First-principles data

Mo(CO)6 adsorbed on α-cristobalite SiO2(101) with 2.4 OSiMe3 and 2.4 OH per nm², coverage 0.61 per nm², intact / RPA@PBEsol//r²SCAN+rVV10 (remark: not checked against measurements; one of several forms of this termination) / adsorption energy (negative if bound): -0.42 eV